First-principles data

| compound | symmetry | system | theory | remark | result |
|---|---|---|---|---|---|
| a-Al2O3 on a-InGaZnO4 | - | O atom (bonded to 1 Ga at 1.83 Å, 1 Al at 1.86 Å and 1 Zn at 1.98 Å; 3.0 Å from the defect's centre; 0.8 Å into the amorphous InGaZnO4 from the interface) at a Ga vacancy with added 2 H (charge -1; 2.3 Å into the amorphous InGaZnO4 from the interface) in a stack | r²SCAN ΔSCF on HSE06 geometries | atoms' shifts narrowly missed their lab check; one small model of the interface; includes a wider rearrangement of the stack; an unsure alignment; the passivant doesn't stay bonded at the defect | defect-induced shift in the O 1s binding energy of the same atom 0.14 eV |
| amorphous InGaZnO4 (cooled at 270 K/ps) | - | Ga atom (bonded to 4 O; 3.11 Å from the defect) at an O vacancy with one H 4.0 Å away (charge +1; as H on metal; the missing O was bonded to 1 In and 2 Zn; the metals nearest to the vacant site are Zn at 1.8 Å, In at 2.2 Å, Zn at 2.3 Å, In at 2.8 Å and Ga at 3.1 Å) | HSE06 on r²SCAN geometries | such values missed their lab check; a learned potential made the glass; includes a lasting rearrangement of the glass | ⁷¹Ga quadrupolar coupling constant C_Q -21.2 MHz |
| wurtzite Zn0.67Mg0.33O:Ga with 4.17% cation-site substitution and 2.08% of cation sites vacant for charge compensation | - | cell and ions relaxed to zero stress, single Zn29Mg16Ga2O48 SQS cell | r²SCAN+rVV10 | this method missed its lab check | ordinary component of the high-frequency dielectric tensor, E ⊥ c 3.61; electronic dielectric constant along [0001] 3.67 |
| CH3CHCHC(CH3)O/RuAl(110) with mixed Al/Ru termination | - | - | rev-vdW-DF2 | this method missed its lab check | adsorption energy (negative values indicate binding) -2.45 eV; reaction energy to form it from the gases CH4, H2O and H2 2.95 eV |
| ScF3(100) at its fivefold site | - | reaction Sc(NH2)3* → Sc vacancy + Sc(NH2)3(g) at a top Sc atom (originally bonded to 5 F), 1.62 nm² cell | RPBE//r²SCAN+rVV10 | not checked against measurements; a state may be metastable; includes a rearrangement of the surface; the vacancy's form may be peculiar to r2SCAN+rVV10 | E_des of the etch product 4.45 eV |
| diamond cubic Si | Fd-3m | Bi on Si's site next to Te on Si's site, net spin 0 μB at charge +1 and 1 μB at charge 0 | HSE06 | it has rearranged away from the named sites; depends on the cell's size; such energies were too low in their lab check | Eem^vert (e⁻ capture, initial q = +1) 0.05 eV; vertical optical transition energy for electron ionization at q = 0 0.12 eV; vertical transition energy for radiative hole capture, initial charge state 0 1.02 eV; vertical hole photoionization energy of the defect in charge state +1 1.09 eV |
| amorphous InZnO_x (In/Zn = 5/1) | - | In atom (neighbours O at 2.09, 2.15, 2.21, 2.24, 2.26 and 2.45 Å; nearest metal In at 3.15 Å; 2.52 Å from the defect) at an O vacancy (charge +2; the missing O was bonded to 3 In; nearest metals In at 2.3 Å, In at 2.5 Å, In at 3.2 Å, In at 3.6 Å and In at 3.7 Å) | HSE06 ΔSCF on r²SCAN geometries | not checked against measurements; a learned potential made the glass; includes a lasting rearrangement of the glass; without the cell's charged background, about 0.2 eV higher per unit of positive charge | In 3d core-level shift (CLS) from the mean In binding energy in the pristine film 0.32 eV |
| monoclinic ZrO2 | - | Ta_Zr–Ge_Zr complex, charge +1, atom: Ge with 6 O at 1.86 to 2.17 Å, part of the defect | PBEsol ΔSCF on r²SCAN geometries | such values missed their lab check | ΔEB(Ge 2p) relative to Ge_Zr (q = 0) 0.16 eV |
| reaction Rh(CH2CHCHCH2)(Cp)* → Rh(CH2CHCHCH2)* + (Cp)* on Rh(211) precovered with 7.9 NH per nm² | - | lateral cell area: 1.78 nm² | harmonic transition-state theory on rev-vdW-DF2 | this method missed its lab check on clean surfaces' barriers; may be too fast, as any rise to the separated fragments isn't counted | log10(k1/s⁻¹), forward step, T = 200 °C 8.2; log10(k1/s⁻¹), forward step, T = 300 °C 8.9; log10(k1/s⁻¹), forward step, T = 400 °C 9.4; base-10 logarithm of the reaction probability per incident gas molecule at 300 °C, if not blocked by the layer -0.7 |
| Ru | P63/mmc | freestanding 2.99 nm thick membrane with (0001) surface orientation, made, slab of 14 atomic layers, ordered H adlayer (7.9 atoms/nm²) on the top surface | RPBE on rescaled r²SCAN geometries | not checked against measurements | [E(slab + n H) − E(slab) − (n/2) E(H2)]/n without ZPE -0.46 eV |
| (010)-oriented NiSi (Pnma axes, b shortest) with 10.6 oxygen atoms per square nanometer adsorbed on its previously bare surface | - | reaction H2O(g) → O(surface) + H2(g), A = 1.13 nm² per surface cell | rev-vdW-DF2//r²SCAN+rVV10 | not checked against measurements; a rebuilt layer, which a real surface needn't reach; the starting surface has a lower form | average ΔE of reaction over the coverage range from zero to the present coverage -1.46 eV |
| gas-phase dissociation MgPh2 → MgPh + Ph | - | - | r²SCAN-D4//ωB97X-D3(BJ) | not checked against measurements | bond dissociation energy at 0 K 2.75 eV |